Simulation summary

Calculations on In3GaTe2Se2 in #22 ((010) plane strained biaxially by -0.75%) with PBE yield a distance from indium to the furthest atom in its first coordination sphere of 3.524 angstrom and a strain perpendicular to the (010) plane of 0.496 %. Calculations on NiAuAg6In4 in #8 ((010) plane strained biaxially by +2%) with r²SCAN yield a distance from indium to the furthest atom in its first coordination sphere of 3.348 angstrom and a strain perpendicular to the (010) plane of -2.062 %. Calculations on InGa3PAs3 in #25 (uniaxial strain ε = +3% along [010]) with PBE yield a distance from indium to the furthest atom in its first coordination sphere of 2.672 angstrom and an average Poisson strain of -0.673 %. With PBE, we obtain for NiIn4 in Ccce (+1% biaxial strain in the (001) plane) a distance from indium to the furthest atom in its first coordination sphere of 3.173 angstrom. Calculations on In2AlN3 in #36 (uniaxial strain ε = -3% along [010]) with PBEsol yield a distance from indium to the furthest atom in its first coordination sphere of 2.159 angstrom and an average Poisson strain of 0.911 %. Calculations on Sr2InSbN4 in C2/m (+0.75% biaxial strain in the (001) plane) with PBE yield a distance from indium to the furthest atom in its first coordination sphere of 2.418 angstrom and a strain perpendicular to the (001) plane of -0.550 %. With PBE, we obtain for InGaPAs in Cm (-3% biaxial strain in the (001) plane) a distance from indium to the furthest atom in its first coordination sphere of 2.659 angstrom and a strain perpendicular to the (001) plane of 2.377 %. With r²SCAN, we obtain for InCuO in #15 (under 4 GPa pressure) a distance from indium to the furthest atom in its first coordination sphere of 2.377 angstrom and a dilatation ΔV/V of -7.346 %. Calculations on InGa3Sb4 in #38 (under 4 GPa pressure) with r²SCAN yield a distance from indium to the furthest atom in its first coordination sphere of 2.731 angstrom and a dilatation ΔV/V of -6.648 %. Calculations on indium bismuthide in #59 ((001) plane strained biaxially by -2%) with PBEsol yield a distance from indium to the furthest atom in its first coordination sphere of 3.451 angstrom and a strain perpendicular to the (001) plane of 2.379 %. Calculations on YSc2In3N6 in #8 ((001) plane strained biaxially by -1.2%) with PBE yield a distance from indium to the furthest atom in its first coordination sphere of 2.442 angstrom and a strain perpendicular to the (001) plane of 1.170 %.